YIrO5 (C2/c), F substituting for O (site 1 of 3), 1 in 20 by LDA (remark: doubtful: it includes the strain energy of another functional's geometry) → substitution energy E_sub -1.3 eV